Calculated properties

| compound | space group | theory | result | experimental value |
|---|---|---|---|---|
| OsIrB2 | Imm2 | r2SCAN | mass per unit volume 15.99 g/cm³; E_compound − E_competing phases 32 meV/atom; crystal binding energy relative to isolated atoms 7.14 eV/atom; total DOS at the Fermi energy 0.23 per eV per atom | - |
| rock-salt MnO | Fm-3m | r²SCAN+U+rVV10 | mass per unit volume 5.43 g/cm³; E_compound − E_competing phases -65 meV/atom | density = 5.43 g/cm³ (293 K) |